{"formula": "monoclinic hafnia", "case": "N–Ta complex (N_O–Ta_Hf), on the O site with 4 Hf neighbours at a mean 2.20 Å, net spin 1 μB at charge +1 and 0 μB at charge 0, in a metastable form at charge +1", "xc": "HISS", "remark": "one charge is never the lowest (negative U); such values missed their lab check", "E(q = +1, R_eq of q = 0) − E(q = +1, R_eq of q = +1) [eV]": 1.31, "Huang–Rhys factor in charge state +1, starting from the geometry of charge state 0": 41, "accepting-mode phonon energy ħΩ for charge state +1, along the +1/0 configuration coordinate [meV]": 28, "E(q = 0, R_eq of q = +1) − E(q = 0, R_eq of q = 0) [eV]": 1.43, "Huang–Rhys factor in charge state 0, starting from the geometry of charge state +1": 40, "accepting-mode phonon energy ħΩ for charge state 0, along the +1/0 configuration coordinate [meV]": 31}
{"formula": "ordered Hf₀.₅Zr₀.₅O₂", "sg": "Pc, monoclinic", "case": "La–vacancy complex (La_Zr–V_O), on the O site with 1 Hf + 2 Zr neighbours at a mean 2.11 Å, net spin 0 μB at charge -1 and 1 μB at charge -2", "xc": "r2SCAN meta-GGA", "remark": "one charge is never the lowest (negative U); from an extrapolated curve; such values missed their lab check", "E(q = -2, R_eq of q = -1) − E(q = -2, R_eq of q = -2) [eV]": 0.68, "Huang–Rhys factor in charge state -2, starting from the geometry of charge state -1": 18}
{"formula": "diamond-cubic Ge", "sg": "Fd-3m", "case": "B on Ge's site next to a vacancy of Ge, net spin 1 μB at charge 0 and 0 μB at charge -1", "xc": "HSE06 hybrid DFT", "remark": "the spin is unsure; the pair isn't bound at some charges; such values missed their lab check", "E(q = 0, R_eq of q = -1) − E(q = 0, R_eq of q = 0) [eV]": 0.11, "Huang–Rhys factor in charge state 0, starting from the geometry of charge state -1": 9.9, "accepting-mode phonon energy ħΩ for charge state 0, along the 0/-1 configuration coordinate [meV]": 11, "E(q = -1, R_eq of q = 0) − E(q = -1, R_eq of q = -1) [eV]": 0.13, "Huang–Rhys factor in charge state -1, starting from the geometry of charge state 0": 11, "accepting-mode phonon energy ħΩ for charge state -1, along the 0/-1 configuration coordinate [meV]": 12}
{"formula": "wurtzite GaN", "sg": "P63mc", "case": "Fe on Ga's site next to Sn on Ga's site, net spin 5 μB at charge +1 and 4 μB at charge 0, in a metastable form at charge 0", "xc": "HSE06 hybrid DFT", "remark": "such values missed their lab check", "E(q = +1, R_eq of q = 0) − E(q = +1, R_eq of q = +1) [eV]": 0.55, "Huang–Rhys factor in charge state +1, starting from the geometry of charge state 0": 7.9, "accepting-mode phonon energy ħΩ for charge state +1, along the +1/0 configuration coordinate [meV]": 64, "E(q = 0, R_eq of q = +1) − E(q = 0, R_eq of q = 0) [eV]": 0.53, "Huang–Rhys factor in charge state 0, starting from the geometry of charge state +1": 7.9, "accepting-mode phonon energy ħΩ for charge state 0, along the +1/0 configuration coordinate [meV]": 60}